PBEsol run on rhombohedral ordered Hf0.5Ti0.5NbSi2 (space group R3m) finished: density of states within about 0.2 eV of the Fermi level = 0.626 states/eV per atom
optB86b-vdW run on cubic ThB6 (thorium hexaboride) (space group Pm-3m), biaxially strained by -1.6% in the (001) plane finished: density of states within about 0.2 eV of the Fermi level = 0.220 states/eV per atom
SCAN run on tetragonal Al1 Cd1 Zn1 (space group P4mm), -3% strain along the [110] axis, no transverse cell relaxation finished: density of states within about 0.2 eV of the Fermi level = 0.247 states/eV per atom, mean Fermi velocity = 10.88 10⁵ m/s
PBE run on monoclinic Co1 Ge1 Ni1 Si1 (space group P21), uniaxial [100] strain of -1.2% finished: density of states within about 0.2 eV of the Fermi level = 0.471 states/eV per atom, energy relative to the unstrained cell = 0.971 meV/atom, uniaxial stress, positive in tension = -2.159 GPa
PBE run on tetragonal Ge4 Pb1 Si1 Ta2 (space group P-42m), (001) biaxial strain, ε∥ = +2%, ε⊥ = 0 finished: density of states within about 0.2 eV of the Fermi level = 0.685 states/eV per atom, energy relative to the unstrained cell = 7.500 meV/atom, mean in-plane stress, positive in tension = 2.189 GPa
PBE run on orthorhombic Pt2 Si1 Ta1 (space group Pmc21) finished: density of states within about 0.2 eV of the Fermi level = 0.490 states/eV per atom
PBE run on rhombohedral Ag1 Au1 Zn6 (space group R-3m), at 7.5 GPa finished: density of states within about 0.2 eV of the Fermi level = 0.190 states/eV per atom
PW91 run on tetragonal Cu2 Se2 Tl1 (space group I4/mmm), biaxially strained by +2.4% in the (100) plane finished: density of states within about 0.2 eV of the Fermi level = 0.448 states/eV per atom
r2SCAN+D3(BJ) run on TiTaNb2N4 (space group P3m1), -1.5% biaxial strain in the (0001) plane finished: density of states within about 0.2 eV of the Fermi level = 0.236 states/eV per atom, energy relative to the unstrained cell = 11.27 meV/atom, mean in-plane stress, positive in tension = -12.21 GPa
rSCAN run on tetragonal Co3 Mn3 Sn2 (space group P-4m2), biaxially strained by -0.8% in the (001) plane finished: density of states within about 0.2 eV of the Fermi level = 0.534 states/eV per atom, spin polarisation near the Fermi level = -17.13 %, largest spin moment on one atom = 3.443 μB
r2SCAN run on trigonal Au1 Cu3 Sn4 (space group P-3m1) finished: density of states within about 0.2 eV of the Fermi level = 0.330 states/eV per atom
optB88-vdW run on monoclinic Ag1 Au2 Pt3 (space group C2), (001) biaxial strain, ε∥ = +1.6%, ε⊥ = 0 finished: density of states within about 0.2 eV of the Fermi level = 0.686 states/eV per atom